Calculated properties

Formula & Case & Theory & Remark & Binding energy (positive if bound) relative to 2 separate atoms of interstitial F 6.3 Å into the amorphous InGaZnO4 (Fermi level at the VBM of amorphous InGaZnO4) [eV] & Binding energy (positive if bound) relative to 2 separate atoms of interstitial F 6.3 Å into the amorphous InGaZnO4 (Fermi level at mid-gap of amorphous InGaZnO4) [eV] \\
\hline
an O vacancy with added 2 F near the interface of amorphous Al2O3 on amorphous InGaZnO4 & 0.7 Å into the amorphous InGaZnO4 from interface 2 & HSE06 hybrid DFT & one site in one model; a lower structure may be missing; not checked against measurements & 5.44 & 2.82 \\